Fe4NiZnO8 (No. 160) / r²SCAN+U / Zn atomic magnetic moment μ(Zn) 0.03 μB / Ni atomic magnetic moment μ(Ni) 1.67 μB
RbPSe3 (No. 152) / r²SCAN+rVV10 / bandgap pressure coefficient αP -92.1 meV/GPa / computed volumetric deformation potential of the energy gap 1.61 eV / computed aV (lowest direct gap) 1.76 eV / bulk modulus under hydrostatic loading 17.4 GPa
C6H10N4O6 (No. 15) / r²SCAN+rVV10 / H–N nearest-neighbor distance 1.04 angstrom / C–H nearest-neighbor distance 1.08 angstrom / O–N nearest-neighbor distance 1.23 angstrom / nearest-neighbour C–C distance 1.38 angstrom
NiLa2 (No. 12) / r²SCAN / single-crystal elastic constant C46 -1.1 GPa
CrGaBiO5 (No. 15) / r²SCAN+U / number of 6s electrons per bismuth atom in filled states 1.8 / centroid of the occupied Bi 6s PDOS (EF = 0) -8.98 eV / number of 6p electrons per bismuth atom in filled states 1.2 / centroid of the occupied Bi 6p PDOS (EF = 0) -4.36 eV / number of 4s electrons per gallium atom in filled states 0.5 / centroid of the occupied Ga 4s PDOS (EF = 0) -6.47 eV
diantimony pentoxide (No. 15) / r²SCAN shifted to the HSE06 gap / n(0) 2.05 / optical dielectric constant 4.19 / refractive index at a wavelength of 589 nm 2.14 / double refraction at long wavelengths 0.071 / birefringence Δn at 589 nm 0.076 / optical absorption edge at 1 μm⁻¹ (direct transitions only) 2.55 eV; vs measured: refractive index 2 (at 589 nm)
CrMnMg14O16 (No. 47) / HSE / computed bandgap 2.34 eV
CsSrAs (Pnma) / r²SCAN+rVV10 / hull distance 10 meV atom⁻¹ / cohesive energy of the solid 2.94 eV atom⁻¹ / density 4.44 g/cm^3